## fluorine-passivated α-Al2O3(0001) with 15.3 fluorine atoms per nm², reaction Al(OH)2* + F* → Al vacancy + AlF(OH)2(g) at a top Al atom (originally bonded to 3 O and 3 F), 1.37 nm² cell
RPBE//r2SCAN+rVV10 results
remark: not checked against measurements
ΔE_des of the etch product: 2.56 eV